Calculated properties

r²SCAN run on FeHf2Pd in P4/mmm finished: volume = 17 Å³/atom
r²SCAN run on B3MoV in Cmcm finished: volume = 9 Å³/atom